Calculations on the ligand transfer F* + Hacac → acac* + HF, which hands acac to a top Zr atom (originally bonded to 5 F and 3 O) on fluorinated monoclinic ZrO2(-111), with 18.0 F per nm² (1.33 nm² cell) with r2SCAN+rVV10 (remark: the starting site has a lower form; the surface is metastable, as it has a lower form) yield a r(O-Zr) at the TS, bond formed of 2.42 Å, a r(H-F) at the TS, bond formed of 0.93 Å, an interatomic H-O distance in the activated complex (bond cleaved by the reaction) of 2.22 Å and a lower bound on the barrier's imaginary frequency along the reaction coordinate at the transition state of 412 cm⁻¹.